At the DFT (PBEsol) level, cubic U3ReO12 (Im-3m, no. 229) shows a net moment of 0.05 μB per atom.
At the TM level, CrPd3 (I4/mmm) (at 10 GPa) shows a net moment of 0.66 μB per atom.
According to DFT (PBEsol), rhombohedral SrB2MnO6 (R-3, no. 148) (parallel spin configuration) has a net moment of 0.30 μB per atom.
At the TASK level, CrFe2Pd (Fm-3m) (remark: not the ground state) shows a net moment of 2.65 μB per atom.